First-principles data

SnGe4S2Se3 (R3m) by PET-OMat-S (machine-learned potential) => K_0 34 GPa
tetragonal Ca1 N1 Pd1 Si1 (P4/nmm) by LDA => enthalpy of formation -1.17 eV per atom
rhombohedral intermetallic RuAg4 (R-3m) by HISS => calculated band-gap energy 0.00 eV
CoPdNi4 (P3m1), -1.2% uniaxial strain along [11-20] by GGA-PBEsol => lowest optical phonon frequency at Γ (imaginary shown as negative) 66.32 cm-1